Calculated properties

Calculations on the ligand transfer Cl* + Zn(C2H5)2 → C2H5* + ZnCl(C2H5), which hands C2H5 to a top Zn atom (originally bonded to 4 Cl) on (100) facet of δ-ZnCl2 (cell area 1.82 nm²) with ωB97M-V//r2SCAN+rVV10 (remark: not checked against measurements) yield an adsorption energy before reaction (negative if bound) of -0.60 eV, a reaction energy (from the separated reactants to the separated products) of 0.53 eV, a reaction energy (from the separated reactants to the adsorbed products, before desorption) of 0.16 eV, a desorption energy of the gaseous product of 0.37 eV and a reaction energy (from the separated reactants to the separated products, in the surface's lowest form found) of 0.37 eV.
With CCSD(T)//ωB97X-D3(BJ), we obtain for the reaction AlCl(NiPr2)(g) → AlCl(g) + NiPr2(g) (remark: not checked against measurements) a bond dissociation energy at 0 K of 1.86 eV.